DFT results

1. hydrogen-terminated Si(111) surface with one H atom bonded to each topmost Si, reaction Si-H* + Zr(NMe2)4 → Si-Zr(NMe2)3* + HNMe2 (ligand exchange on a hydrogen-ended surface), 1.15 nm² cell: rev-vdW-DF2//r²SCAN+rVV10 (remark: not checked against measurements; a lower path may exist) activation energy Ea measured from the adsorbed state 0.51 eV, ΔE‡ relative to separated reactants -0.13 eV, Ea,rev (from adsorbed products) 0.43 eV, effective barrier with desorption included (largest climb from any state to a later one along the reaction path) 0.51 eV
2. SiO₂ (amorphous, F coverage 4.1 nm⁻²), etch step (*O)2SiF2 + CF2(g) → (*O)SiF2-CF2-*O (CF2 inserting into the Si-O back bond; once the site has reacted with 1 HF), at a site with one Si that starts bonded to F at 1.56, F at 1.57, O at 1.60 and O at 1.60 Å, whose 1.60 Å bond breaks, 1.45 nm² cell: HSE06-D3(BJ)//r²SCAN+rVV10 with a ωB97M-V cluster correction (remark: r2SCAN+rVV10 missed its lab check on barriers; one patch of a glass that a learned potential made; one site of one small amorphous model; the surface is metastable, as it has a lower form) Ea (from the adsorbed state) 0.82 eV, E(TS) − E(separated reactants) 0.59 eV, backward barrier 1.19 eV, overall forward barrier (maximum energy rise between any two states in reaction order) 0.82 eV
3. amorphous Al2O3 with 7.2 F per nm², ligand transfer F* + Al(C2H5)3 → C2H5* + AlF(C2H5)2, which hands C2H5 to a top Al atom (originally bonded to 2 O and 2 F), 1.11 nm² cell: RPBE//r²SCAN+rVV10 (remark: r2SCAN+rVV10 missed its lab check on barriers; a higher saddle may lie on the way; one patch of a glass that a learned potential made; the surface is metastable, as it has a lower form) Ea from the adsorbed state 0.60 eV, energy of the transition state relative to the isolated reactants 0.06 eV, Ea,rev (from the adsorbed products) 0.08 eV
4. bare InP film surface, (110) orientation, reaction Ti(NMe2)4 → Ti(NMe2)3* + NMe2* (dissociative adsorption), 1.47 nm² cell: rev-vdW-DF2//r²SCAN+rVV10 (remark: r2SCAN+rVV10 missed its lab check on barriers; a higher saddle may lie on the way; the saddle covers only a later part of the step; the saddle may be that of another motion) Ea from the adsorbed state 0.48 eV, apparent activation energy (TS relative to the separated reactants) -0.72 eV, max(Ej − Ei) over all states i and later states j of the reaction path 0.48 eV
5. Ge(100)-(2×1):H with one H per dimer atom, etch step (*Ge)2(*GeH)GeH + H2O(g) + H2O(g) → (*Ge)2GeH(OH) + *GeH2 + H2O(g) (H2O breaking the Ge-Ge dimer bond, with a second H2O as the proton's relay), 1.28 nm² cell: r²SCAN+rVV10 (remark: this method missed its lab check on barriers) Ea (from the adsorbed state) 1.22 eV, effective barrier (largest energy rise from an earlier to a later state along the pathway, including desorption) 1.22 eV
6. NH₂/NH-terminated β-Si₃N₄(0001) (6.0 NH₂ nm⁻², 6.0 NH nm⁻²), reaction N-H* + Sb(NMe2)3 → N-Sb(NMe2)2* + HNMe2 (first ligand exchange), 1.50 nm² cell: ωB97M-V//r²SCAN+rVV10 (remark: r2SCAN+rVV10 missed its lab check on barriers) Ea from the adsorbed state 1.07 eV, apparent activation energy (TS relative to the separated reactants) 0.33 eV, activation energy of the reverse reaction starting from the adsorbed products 0.45 eV
7. AlN(101̄0) slab, otherwise clean, reaction In(CH3)2* → InCH3* + CH3* (decomposition of an adsorbed fragment; the group's CH3 moves to a surface Al atom that is three or more bonds from its site, and its In atom bonds to a surface N atom that is two bonds from its site) at two bonded surface atoms (Al-H and N-In(CH3)2), 1.23 nm² cell: HSE06-D3(BJ)//r²SCAN+rVV10 (remark: r2SCAN+rVV10 missed its lab check on barriers; the saddle may be that of another motion) Ea 0.11 eV, reverse activation barrier Ea,r 0.38 eV
8. adsorbate-free GaN(101̄0), reaction AsH3(g) → AsH2* + H* (dissociative adsorption; AsH2 goes to the Ga atom and H to the N atom) at two top atoms that face each other across a trough (bare Ga and bare N), 1.32 nm² cell: RPBE//r²SCAN+rVV10 (remark: r2SCAN+rVV10 missed its lab check on barriers) Ea from the adsorbed state 0.25 eV, apparent activation energy (TS relative to the separated reactants) 0.01 eV, reverse activation barrier Ea(rev) 1.41 eV
9. fluorinated Y₂O₃(111) surface of the bixbyite phase at a F coverage of 3.1 nm⁻², ligand transfer F* + AlCl(CH3)2 → CH3* + AlFCl(CH3), which hands CH3 to a top Y atom (originally bonded to 3 O and 3 F), 1.94 nm² cell: ωB97M-V//r²SCAN+rVV10 (remark: r2SCAN+rVV10 missed its lab check on barriers; no saddle was found; the ligand ends on another atom; the reagent may bind far more strongly at the surface's O) Ea from the adsorbed state 3.19 eV
10. hydroxylated monoclinic HfO₂(1̄11) with 2.3 terminal and 2.3 bridging OH/nm², reaction O-H* + Cu(hfac)2 → O-Cu(hfac)* + Hhfac (first ligand exchange), 1.31 nm² cell: ωB97M-V//r²SCAN+rVV10 (remark: r2SCAN+rVV10 missed its lab check on barriers; a higher saddle may lie on the way; a lower path may exist) Ea from the adsorbed state 1.20 eV, apparent activation energy (TS relative to the separated reactants) -1.61 eV, Eb,rev from an intermediate state 0.38 eV, overall reaction barrier, maximum energy rise from any state to a subsequent state, including product desorption 2.42 eV
11. chlorine-passivated Si₀.₅Ge₀.₅(100)-2×1 surface with a single Cl bonded to every dimer atom, etch step (*Ge)(*Si)GeCl2 → the surface without it + GeCl2(g) (GeCl2 leaving; once the site has reacted with 1 HCl), at the Ge that starts bonded to Cl at 2.17, Cl at 2.18, Si at 2.41 and Ge at 2.45 Å, whose 2.41 Å bond breaks, whose 2.45 Å bond breaks, 1.22 nm² cell: r²SCAN+rVV10 (remark: this method missed its lab check on barriers; includes the strain of a crowded layer; one random arrangement of the alloy) reaction barrier 1.53 eV, reverse barrier height (from an intermediate state) 0.89 eV, effective barrier (largest energy rise from an earlier to a later state along the pathway, including desorption) 1.92 eV
12. otherwise uncovered (112̄0) surface of InN, reaction NH3(g) + CH3* → NH2* + CH4(g) (exchange with a surface group; the molecule's H atom bonds to the surface group's C atom, and the rest of the molecule stays on the surface) at a surface In atom, a neighbouring N bears H, 1.40 nm² cell: rev-vdW-DF2//r²SCAN+rVV10 (remark: not checked against measurements) Ea from the adsorbed state 1.65 eV, apparent activation energy (TS relative to the separated reactants) 0.25 eV, activation energy of the reverse reaction starting from the adsorbed products 0.55 eV
13. clean Ge(001)-2×1, reaction Si2H6(g) → Si2H5* + H* (dissociative adsorption; Si2H5 goes to the Ge atom and H to the B atom) at the two atoms of one dimer (bare Ge and bare B), 2.56 nm² cell: HSE06-D3(BJ)//r²SCAN+rVV10 (remark: r2SCAN+rVV10 missed its lab check on barriers; a barrierless path may exist; one fragment hasn't reached its own site) Ea from the adsorbed state 0.21 eV, apparent activation energy (TS relative to the separated reactants) -0.53 eV, max(Ej − Ei) over all states i and later states j of the reaction path 0.21 eV
14. fluorinated In₂O₃(111) surface of the bixbyite phase at a F coverage of 3.4 nm⁻², ligand transfer F* + Si(CH3)4 → CH3* + SiF(CH3)3, which hands CH3 to a top In atom (originally bonded to 3 O and 3 F), 1.78 nm² cell: rev-vdW-DF2//r²SCAN+rVV10 (remark: r2SCAN+rVV10 missed its lab check on barriers; the reagent may bind far more strongly at the surface's O) Ea from the adsorbed state 1.57 eV, overall activation energy with desorption included, taken as the largest climb from any state to a later one 1.57 eV